cubic Si4Ge3C in #215 by GGA-PBE → unit cell dimension a 5.284 Å, ρ 3.851 g/cc, average nearest-neighbor distance ⟨d_NN⟩ 2.164 Å, shortest bond length from Si to its first coordination sphere 2.031 Å, longest Si bond length in the first coordination shell 2.031 Å